Ba$_3$Cu$_4$Sb$_4$ (60$\bar{1}$) [C2/m, No. 12] was studied in DFT-r2SCAN, where its surface energy equals 0.60 J/m^2.

Within DFT-r2SCAN, CaCoO$_2$ (010) [Cmcm, No. 63] is found to have a surface energy of 0.96 J/m^2.

Within r2SCAN+rVV10, Cs$_6$MgO$_4$ (10$\bar{1}$0) [P6$_3$mc, No. 186] is found to have a surface energy of 0.16 J/m^2.

ThZr$_2$Fe$_9$ (0001) [R$\bar{3}$m, No. 166] was studied in DFT-r2SCAN, where its surface energy equals 2.05 J/m^2.

Within DFT-r2SCAN, the (02-21) surface of Hf2ZnAl3 [R-3m] is found to have a surface energy of 1.92 J/m^2.

The (001) surface of Ni5SiB [P4/mmm] was studied in DFT-r2SCAN, where its surface energy equals 2.37 J/m^2.

Within DFT-r2SCAN, the (001) surface of Rh4Ga13 [C2/m] is found to have a surface energy of 0.80 J/m^2.

Within DFT-r2SCAN, the (310) surface of Cd3Zn12CoSe16 [I-43m] is found to have a surface energy of 0.78 J/m^2.

Within DFT-r2SCAN, YTa$_3$N$_6$ (10$\bar{2}$) [P2$_1$/m, No. 11] is found to have a surface energy of 1.18 J/m^2.

Within DFT-r2SCAN, ZrOsBe$_4$ (331) [F$\bar{4}$3m, No. 216] (remark: may be polar) is found to have a surface energy of 2.69 J/m^2.

MgGa$_2$Te$_4$ (101) [I$\bar{4}$, No. 82] was studied in DFT-r2SCAN (remark: may be polar), where its surface energy equals 0.38 J/m^2.

Within r2SCAN+U+rVV10, Cu$_2$ZnO$_4$ (103) [I4$_1$/amd, No. 141] is found to have a surface energy of 1.14 J/m^2.

The (11-26) surface of Ba3Lu4O9 [R3] was studied in r2SCAN+rVV10, where its surface energy equals 1.36 J/m^2.

Pr$_3$Si$_2$S$_8$Br (20$\bar{1}$) [C2/c, No. 15] was studied in DFT-r2SCAN, where its surface energy equals 0.39 J/m^2.

Within DFT-r2SCAN, K$_6$Ti$_2$O$_7$ (100) [P2$_1$/c, No. 14] is found to have a surface energy of 0.39 J/m^2.

The (0001) surface of Ti5Hg2C3 [R-3m] was studied in DFT-PBEsol, where its surface energy equals 1.70 J/m^2.

Within DFT-r2SCAN, Sc$_4$Ni$_3$Ir (111) [Im$\bar{3}$m, No. 229] (NM calculation) is found to have a surface energy of 1.80 J/m^2.

La$_2$Zn$_3$Ga$_5$ (112) [P$\bar{4}$m2, No. 115] was studied in DFT-r2SCAN, where its surface energy equals 1.04 J/m^2.

ordered CaHf$_{0.75}$Ti$_{0.25}$O$_3$ (100) [I4mm, No. 107] was studied in r2SCAN+rVV10 (remark: perhaps lowered by a distortion), where its surface energy equals 1.41 J/m^2.

Zr$_2$Ta$_3$Ge$_4$ (031) [Pnma, No. 62] was studied in DFT-r2SCAN, where its surface energy equals 1.95 J/m^2.

Within DFT-r2SCAN, Rb$_2$LiYI$_6$ (111) [Fm$\bar{3}$m, No. 225] (another termination) is found to have a surface energy of 0.17 J/m^2.

Within DFT-r2SCAN, MnCoAl$_2$ (100) [I4/mmm, No. 139] is found to have a surface energy of 1.94 J/m^2.

Within r2SCAN+rVV10, the (100) surface of K2ZrTe3 [P21/c] (remark: perhaps lowered by a distortion) is found to have a surface energy of 0.30 J/m^2.

The (001) surface of Nb4FeP [P4/mcc] was studied in DFT-r2SCAN, where its surface energy equals 2.30 J/m^2.